DFT results

1. HgHfBr6 [R-3, no. 148], on the lattice of HgHfCl6: HSE06 calculated bandgap 2.59 eV
2. HfGeSe4 [I41/a, no. 88]: PBEsol calculated bandgap 0.00 eV